DFT results

Calculations on TiBiFe2O6 (space group R3) with SevenNet-l3i5 (machine-learned potential) (remark: not the ground state) yield a shear modulus (Hill average) of 30.99 GPa, a Young's modulus (Hill average) of 86.16 GPa, an elastic constant C11 of 224.6 GPa, an elastic constant C12 of 125.1 GPa, an elastic constant C13 of 89.47 GPa and an elastic constant C33 of 155.5 GPa.
Calculations on Al1 Ga1 Sb2 (space group Cm) with PET-OMAD-S (machine-learned potential) yield a shear modulus (Hill average) of 27.72 GPa, a Young's modulus (Hill average) of 69.77 GPa, a highest zone-centre vibration of the computed cell of 318.0 cm⁻¹, a Poisson's ratio (Hill average) of 0.259, a Vickers hardness (empirical estimate) of 4.185 GPa and a longitudinal speed of sound in a polycrystal of 4.168 km/s. Measurements on Al0.5Ga0.5Sb (alloy, F-43m) find a Knoop hardness of 335 kgf/mm² (polycrystal).
With PBE, we obtain for Al2 As3 Ga2 Sb1 (space group R3m) a shear modulus (Hill average) of 29.21 GPa, a Young's modulus (Hill average) of 74.94 GPa, an elastic constant C11 of 96.04 GPa, an elastic constant C12 of 46.24 GPa, an elastic constant C13 of 28.18 GPa and an elastic constant C33 of 120.7 GPa.
With SevenNet-0 (machine-learned potential), we obtain for Co5Ni3Ge5Si3 (space group Pm) a shear modulus (Hill average) of 44.75 GPa, a Young's modulus (Hill average) of 122.9 GPa, a highest zone-centre vibration of the computed cell of 353.9 cm⁻¹, a Poisson's ratio (Hill average) of 0.373, a longitudinal speed of sound in a polycrystal of 5.433 km/s and a transverse speed of sound in a polycrystal of 2.445 km/s.
Calculations on Al4PAs2Sb (space group Pmm2) with MACE-MPA-0 (machine-learned potential) yield a shear modulus (Hill average) of 33.97 GPa, a Young's modulus (Hill average) of 88.52 GPa, a highest zone-centre vibration of the computed cell of 392.7 cm⁻¹, a Poisson's ratio (Hill average) of 0.303, a Vickers hardness (empirical estimate) of 5.129 GPa and a longitudinal speed of sound in a polycrystal of 5.813 km/s.
With PET-OMat-S (machine-learned potential), we obtain for Al1 Ga3 Sb4 (space group P-43m) a shear modulus (Hill average) of 30.07 GPa, a Young's modulus (Hill average) of 74.42 GPa, an energy of mixing from GaSb and AlSb in the F-43m structure of 1.219 meV/atom, a Poisson's ratio (Hill average) of 0.237, a Vickers hardness (empirical estimate) of 4.541 GPa and a longitudinal speed of sound in a polycrystal of 4.183 km/s.
Calculations on Al2 Bi1 O6 Sc1 (space group R3) with MACE-MPA-0 (machine-learned potential) yield a shear modulus (Hill average) of 86.05 GPa, a Young's modulus (Hill average) of 216.3 GPa, an elastic constant C11 of 320.6 GPa, an elastic constant C12 of 135.0 GPa, an elastic constant C13 of 66.20 GPa and an elastic constant C33 of 211.4 GPa.
With PET-OMat-S (machine-learned potential), we obtain for Ag1 Au4 (space group R-3m) a shear modulus (Hill average) of 10.68 GPa, a Young's modulus (Hill average) of 31.15 GPa, an elastic constant C11 of 141.6 GPa, an elastic constant C12 of 118.6 GPa, an elastic constant C13 of 111.6 GPa and an elastic constant C33 of 147.3 GPa.
With PET-OMat-S (machine-learned potential), we obtain for Bi1 Sb3 (space group Fm-3m) a shear modulus (Hill average) of 9.34 GPa, a Young's modulus (Hill average) of 26.54 GPa, a Poisson's ratio (Hill average) of 0.421, a longitudinal speed of sound in a polycrystal of 2.862 km/s, a transverse speed of sound in a polycrystal of 1.057 km/s and an elastic Debye temperature of 116.9 K.
Calculations on Al1 In2 N3 (space group Cmc21) with MACE-MPA-0 (machine-learned potential) yield a shear modulus (Hill average) of 64.19 GPa, a Young's modulus (Hill average) of 165.7 GPa, a Poisson's ratio (Hill average) of 0.290, a Vickers hardness (empirical estimate) of 9.693 GPa, a longitudinal speed of sound in a polycrystal of 6.072 km/s and a transverse speed of sound in a polycrystal of 3.300 km/s.
With SevenNet-0 (machine-learned potential), we obtain for Nb1 Ru6 Ti5 (space group I4/mmm) a shear modulus (Hill average) of 44.22 GPa, a Young's modulus (Hill average) of 124.2 GPa, an elastic constant C11 of 276.6 GPa, an elastic constant C12 of 189.1 GPa, an elastic constant C13 of 182.5 GPa and an elastic constant C33 of 277.5 GPa.
With PBE, we obtain for Ba2SrTi3O9 (space group P-3m1) a shear modulus (Hill average) of 106.3 GPa, a Young's modulus (Hill average) of 262.6 GPa, a highest zone-centre vibration of the computed cell of 734.5 cm⁻¹, a Poisson's ratio (Hill average) of 0.235, a longitudinal speed of sound in a polycrystal of 7.370 km/s and a transverse speed of sound in a polycrystal of 4.336 km/s.
With PET-OMat-S (machine-learned potential), we obtain for C1 Ge2 Si2 Sn1 (space group P3m1) a shear modulus (Hill average) of 53.12 GPa, a Young's modulus (Hill average) of 130.7 GPa, an elastic constant C11 of 158.0 GPa, an elastic constant C12 of 43.12 GPa, an elastic constant C13 of 36.19 GPa and an elastic constant C33 of 178.4 GPa.
With PBEsol, we obtain for Ge1 N4 O2 Si1 Ti2 (space group P1) a shear modulus (Hill average) of 41.13 GPa, a Young's modulus (Hill average) of 107.7 GPa, an energy of mixing from TiGeN2O and TiSiN2O in the Cc structure of 2.050 meV/atom, a Poisson's ratio (Hill average) of 0.310, a longitudinal speed of sound in a polycrystal of 6.817 km/s and a transverse speed of sound in a polycrystal of 3.579 km/s.
With PET-OMat-S (machine-learned potential), we obtain for Ge1 Pd3 Pt1 Si3 (space group Pm) a shear modulus (Hill average) of 55.43 GPa, a Young's modulus (Hill average) of 147.2 GPa, a highest zone-centre vibration of the computed cell of 369.0 cm⁻¹ and an energy of mixing from Pt4GeSi3 and Pd4GeSi3 in the Pm structure of -6.703 meV/atom.
Calculations on O1 S1 Zn2 (space group P4/mmm) with revPBE yield a shear modulus (Hill average) of 58.16 GPa, a Young's modulus (Hill average) of 147.9 GPa, an elastic constant C11 of 196.8 GPa, an elastic constant C12 of 59.26 GPa and an elastic constant C13 of 65.46 GPa.